First-principles data

TlGaO2 (No. 46) | r2SCAN, averaged at 300 K | mean hole mass 1.63 mₑ